DFT results

Task: estimate the HSE06 hybrid DFT result for the Ba$_{\mathrm{Hf}}$–H$_{\mathrm{i}}$ pair in monoclinic HfO$_2$ (charge 0, spin 1/2, about C1 symmetry, nucleus: Hf with 7 O at 1.98 to 2.35 Å, 2.28 Å from the atom with the most spin) (remark: this charge is never the stable one; the isotropic part lacks core polarization).
Answer: isotropic ¹⁷⁷Hf hyperfine coupling a -20.4 MHz and axial ¹⁷⁷Hf hyperfine coupling b (A∥ = a + 2b) -0.61 MHz

Q: What does PBEsol on HSE06 geometries give for the W$_{\mathrm{Hf}}$–H$_{\mathrm{i}}$ pair in ordered Hf$_{0.5}$Zr$_{0.5}$O$_2$ [Pc, monoclinic] (polar orthorhombic phase, Hf and Zr in alternate (001) planes, charge +1, spin 1, about C1 symmetry, nucleus: Hf with 7 O at 2.04 to 2.26 Å, 3.48 Å from the atom with the most spin) (remark: hardly checked against measurements for such a metal; the isotropic part lacks core polarization)?
A: The isotropic ¹⁷⁷Hf hyperfine coupling a is 7.16 MHz and the axial ¹⁷⁷Hf hyperfine coupling b (A∥ = a + 2b) is 0.39 MHz.